| crystal | space group | system | theory | remark | result | lab value |
|---|---|---|---|---|---|---|
| RbNa2SbSeS3 | Cm | - | GGA-PBEsol | - | lowest optical phonon at the zone centre (negative if imaginary) 51.21 cm⁻¹; mean electronic relative permittivity 4.375; long-wavelength refractive index (mean over directions) 2.092 | - |
| TiTaCuC | R3m | lattice parameters set to TiTaAuC values | GGA-PBEsol | doubtful: a control may not isolate what it is meant to, or may not be quite as described | phonon-limited resistivity at 300 K 107 μΩ cm | - |
| Hf2Pt2ZnHg | C2/m | - | r²SCAN | without LO-TO splitting | highest zone-center phonon 200 cm⁻¹ | - |
| Ni2In-type CaH2 | P63/mmc | started as Cmcm | r²SCAN | - | density 2.090 g/cm³; mean distance to the nearest neighbour 2.322 Å; lattice constant a 3.806 Å; lattice constant c 5.333 Å; shortest distance from Ca to another atom 2.197 Å | CaH2 (Pnma): density = 1.9 g/cm³ (298 K) |